Calculated properties

PBEsol + non-self-consistent spin-orbit coupling on rescaled r²SCAN geometries predicts that an unsupported 1.14-nm-thick nanosheet with (001) faces, made of tantalum phosphide in I41md (8 atomic planes, different top and bottom terminations (top: Ta), ordered array of 9 O adatoms per nm² on the upper surface, at 300 K, current flow in the better-conducting in-plane ⟨100⟩ direction) (remark: not checked against measurements) has a ballistic conductance per unit width at E − EF = -0.2 eV of 6.17 G₀/nm, a ballistic conductance per unit width at E − EF = -0.1 eV of 5.55 G₀/nm, a ballistic conductance per unit width at E − EF = +0.1 eV of 3.90 G₀/nm and a ballistic conductance per unit width at E − EF = +0.2 eV of 3.81 G₀/nm.
RPBE on rescaled r²SCAN geometries predicts that a free-standing 1.95 nm thick (100) film of TiSi in Pnma (24 atomic layers, both faces Ti-terminated and cut 0.86 Å above the next Si layer, 300 K, current along [001]) (remark: not checked against measurements; very sensitive to the Fermi level) has a width-normalised Sharvin conductance GSh/W of 4.99 G₀/nm, a ballistic conductance normalised to cross-sectional area of 0.196 ×10¹⁵ S/m², a ballistic conductance per area normalized to the bulk value of 0.834 and a bulk-normalized conductivity (CRTA, same τ as bulk) of 0.502.
RPBE on rescaled r²SCAN geometries gives an unsupported 1.28-nm-thick nanosheet with (100) faces, made of nickel monosilicide in Pnma (20-atomic-layer slab, both surfaces Si-terminated, unrelaxed spacing of 0.87 Å to the subsurface Ni layer, ordered Cl adlayer (5.4 atoms/nm²) on the top surface, T = 300 K, transport along [001]) (remark: not checked against measurements) a ballistic conductance per unit width at E − EF = -0.2 eV of 5.40 G₀/nm, a ballistic conductance per unit width at E − EF = -0.1 eV of 5.02 G₀/nm, a ballistic conductance per unit width at E − EF = +0.1 eV of 5.48 G₀/nm and a ballistic conductance per unit width at E − EF = +0.2 eV of 6.22 G₀/nm.
RPBE on rescaled r²SCAN geometries predicts that a free-standing 1.3 nm thick (110) film of Al3Sc in Pm-3m (9 atomic layers, both faces Al-terminated, with 4.2 N atoms/nm² adsorbed in an ordered layer on the top face, 300 K, current along [001]) (remark: not checked against measurements) has a width-normalised Sharvin conductance GSh/W of 7.79 G₀/nm, a ballistic conductance normalised to cross-sectional area of 0.458 ×10¹⁵ S/m², a ballistic conductance per area normalized to the bulk value of 0.799, a bulk-normalized conductivity (CRTA, same τ as bulk) of 0.511 and a G_bal/G_bal,clean along the same crystal direction of 0.755.
r²SCAN gives an unsupported 1.14-nm-thick nanosheet with (110) faces, made of tungsten disilicide in I4/mmm (5 layers of atoms, upper face decorated with ordered fluorine adatoms (5.6 nm⁻²), J ∥ [1-1-1], T = 300 K) (remark: not checked against measurements; magnetic here, unlike the bulk, perhaps spuriously; functionals differ widely on its moments) a width-normalised Sharvin conductance GSh/W of 6.28 G₀/nm, a ballistic conductance normalised to cross-sectional area of 0.428 ×10¹⁵ S/m², a ballistic conductance per area normalized to the bulk value of 2.81, a bulk-normalized conductivity (CRTA, same τ as bulk) of 1.48, a majority-spin fraction of the ballistic conductance of 52 % and a G_bal/G_bal,clean along the same crystal direction of 1.06.
PBEsol on rescaled r²SCAN geometries predicts that an unsupported 0.4-nm-thick nanosheet with (11-20) faces, made of Ni2Al3 in P-3m1 (at 300 K, for charge transport in the [1-100] direction in a slab of 2 atomic planes) (remark: not checked against measurements) has a ballistic conductance per unit width at E − EF = -0.2 eV of 6.44 G₀/nm, a ballistic conductance per unit width at E − EF = -0.1 eV of 6.59 G₀/nm, a ballistic conductance per unit width at E − EF = +0.1 eV of 5.35 G₀/nm and a ballistic conductance per unit width at E − EF = +0.2 eV of 4.82 G₀/nm.
PBEsol on rescaled r²SCAN geometries predicts that an unsupported 1.29-nm-thick nanosheet with (001) faces, made of diplatinum silicide in I4/mmm (thickness 9 atomic layers, two Si-terminated surfaces, T = 300 K, I ∥ [110]) (remark: not checked against measurements) has a width-normalised Sharvin conductance GSh/W of 7.32 G₀/nm, a ballistic conductance normalised to cross-sectional area of 0.441 ×10¹⁵ S/m², a ballistic conductance per area normalized to the bulk value of 0.814 and a bulk-normalized conductivity (CRTA, same τ as bulk) of 0.511.
PBEsol on rescaled r²SCAN geometries predicts that a free-standing 0.45 nm thick (100) film of OsAl in Pm-3m (3 atomic layers, both faces Al-terminated, 300 K, current along [010]) (remark: not checked against measurements; the relaxation wasn't fully converged) has a width-normalised Sharvin conductance GSh/W of 3.72 G₀/nm, a ballistic conductance normalised to cross-sectional area of 0.641 ×10¹⁵ S/m², a ballistic conductance per area normalized to the bulk value of 0.507, a bulk-normalized conductivity (CRTA, same τ as bulk) of 0.308 and a majority-spin fraction of the ballistic conductance of 70 %.